Formula & Functional & Remark & Hopping diffusion barrier in the easiest direction [eV] \\
\hline
single Y atom adsorbed on Ir(100) & RPBE & the same calculation in r2SCAN+rVV10 missed its lab check on barriers & 0.660 \\